Calculated properties

Task: estimate the B3LYP-D4/C-PCM with no outer waters result for the aqueous species VF(H₂O)₅²⁺ (octahedral triplet, two unpaired electrons).
Answer: bond length d(V-F) 1.816 Å, shortest bond distance between vanadium and an aqua ligand 2.028 Å and V–H2O bond length (max) 2.074 Å